DFT results

a freestanding (101)-oriented Hf0.5Zr0.5O2 thin film 6 cation layers thick, cut from the ferroelectric orthorhombic Pca2_1 phase (polar axis c, Hf and Zr in alternate planes, bare) was studied in r²SCAN+rVV10 (remark: not checked against measurements), where its mean cation q_Bader (cation layer 1 from the +P face) equals 2.58 e, its mean cation q_Bader (cation layer 2 from the +P face) equals 2.64 e, its mean cation q_Bader (cation layer 3 from the +P face) equals 2.68 e, its mean cation q_Bader (cation layer 4 from the +P face) equals 2.67 e, its mean cation q_Bader (cation layer 5 from the +P face) equals 2.65 e and its mean cation q_Bader (cation layer 6 from the +P face) equals 2.59 e.